Simulation summary

Compound	Space group	Method	Magnetic moment [Bohr magnetons per atom]
VMnFe	P4/nmm	DFT (PBEsol)	0.70